Simulation summary

With PBEsol on r²SCAN geometries, we obtain for Zn at an Ni site in a-Ni$_{50}$Ta$_{50}$ (site average) (remark: not checked against measurements; a learned potential made the glass; only 2 sites gave a value; sites were chosen for an easy hop of the host's atom) a binding energy to a neighbouring Ni vacancy (positive if they attract) of -0.06 eV and a barrier to hop into a neighbouring Ni vacancy of 1.45 eV. With RPBE on r²SCAN geometries, we obtain for Zn on Ni's site in amorphous Ni60Nb40 (mean over sites) (remark: not checked against measurements; a learned potential made the glass; only 2 sites gave a value; sites were chosen for an easy hop of the host's atom) a binding energy to a neighbouring Ni vacancy (positive if they attract) of 0.11 eV and a barrier to hop into a neighbouring Ni vacancy of 0.06 eV. With r²SCAN, we obtain for B on Ni's site in amorphous Ni55W45 (mean over sites) (remark: not checked against measurements; a learned potential made the glass; some hops differ from the host atom's; only 2 sites gave a value; sites were chosen for an easy hop of the host's atom) a binding energy to a neighbouring Ni vacancy (positive if they attract) of 0.15 eV.